Computed values

## BiTe2 [C2/m]
HSE12s results
atomic volume: 36.1 Å³/atom

## ScBiO3 [Cc], (001) plane strained biaxially by -3%
PET-OMAD-S (machine-learned potential) results
remark: without LO-TO splitting
top zone-centre optical mode: 665 cm-1

## Ni2Au [I4/mmm]
PET-OMat-S (machine-learned potential) results
remark: without LO-TO splitting
top zone-centre optical mode: 237 cm-1

## Sc2ZnGeN4 [I-4]
MACE-MPA-0 (machine-learned potential) results
formation energy: -0.90 eV atom⁻¹

## BaSrRh4Ge2As2 [Amm2]
GGA-PBEsol results
atomic volume: 19.9 Å³/atom

## Pd6Ge2Si [P-62m]
MACE-MPA-0 (machine-learned potential) results
arithmetic mean of the Voigt and Reuss shear moduli: 50.41 GPa
Hill-averaged Young's modulus: 136.9 GPa
stiffness matrix element C11: 231.6 GPa
stiffness matrix element C12: 130.2 GPa
stiffness matrix element C13: 140.1 GPa
stiffness matrix element C33: 172.5 GPa

## Cu4Sn2S2Te3Se [P1]
GGA-PBEsol results
formation energy: -0.18 eV atom⁻¹

## B4P3Sb [P3m1], -0.5% uniaxial deformation along [1-100]
r²SCAN+rVV10 results
remark: doubtful: the gap is so narrow that the bands may be crossed or inverted
theoretical direct band gap: 1.408 eV

## NbCr3 [Immm]
GGA-PBEsol results
remark: without LO-TO splitting
top zone-centre optical mode: 334 cm-1

## Cd3BeS2Te2 [R3m]
BEEF-vdW results
remark: doubtful: the gap is so narrow that the bands may be crossed or inverted
theoretical direct band gap: 0.017 eV

## Sc6Cr2InS3 [C2/m]
r²SCAN+rVV10 results
remark: not the ground state
formation energy: -1.03 eV atom⁻¹

## LiNbO3-type zinc metagermanate
HSE06 results
theoretical E_g: 3.70 eV